## cubic ZrO₂ (111) deposited on SrZn₂As₂ (0001)
r²SCAN+rVV10 with HSE06 band edges results
valence offset (film less substrate): -3.97 eV
conduction offset (film less substrate): -0.0612 eV

## rhombohedral BaTiO₃ (112̄0) deposited on SnO₂ (100)
r²SCAN+rVV10 with HSE06 band edges results
valence offset (film less substrate): 0.456 eV
conduction offset (film less substrate): 1.27 eV